DFT results

Compound; Space group; System; Theory; Remark; Result
HfO2; Pca2_1; V(Hf)–Zr(Hf) center; HSE06; "Zr_Hf–v_Hf(-4) may not be converged; Zr_Hf–v_Hf can rearrange into a lower defect"; "metastable transition level ε(3-/4-) measured from the VBM 1.84 eV; metastable transition level ε(3-/4-) measured down from the CBM 4.25 eV"
B1 MgO; -; point defect Al(i); HSE06; further charges may be stable; "ZPL energy for hole capture by the +2 charge state 4.41 eV; relaxation energy for hole capture in charge state +2 2.57 eV; average phonon energy ⟨ħω⟩ for hole trapping at a defect of charge +2 51 meV; lower limit of the Huang-Rhys parameter for hole capture at q = +2 50.8; classical barrier for nonradiative hole capture in charge state +2 0.33 eV; peak photon energy emitted if hole capture by the +2 charge state is radiative 1.84 eV"